{"compound": "bond-breaking step RuO₂* → RuO* + O* on nitrogen-precovered ruthenium (0001), 5.9 N nm⁻²", "system": "cell cross-section 1.02 nm^2", "method": "harmonic transition-state theory on r²SCAN+rVV10//rev-vdW-DF2", "remark": "the same calculation in rev-vdW-DF2 missed its lab check on clean surfaces' barriers; any barrier to entering the layer is left out", "log10(reaction probability per collision from the gas) at 300 °C, site blocking by the layer ignored": 0.0}
{"compound": "H₂O₂* → 2 OH* on CH₃C-precovered Rh(111) (6.0 CH₃C/nm²)", "system": "cell cross-section 1.01 nm^2", "method": "harmonic transition-state theory on optB88-vdW//rev-vdW-DF2", "remark": "the same calculation in rev-vdW-DF2 missed its lab check on clean surfaces' barriers; any barrier to entering the layer is left out", "log10(reaction probability per collision from the gas) at 300 °C, site blocking by the layer ignored": 0.0}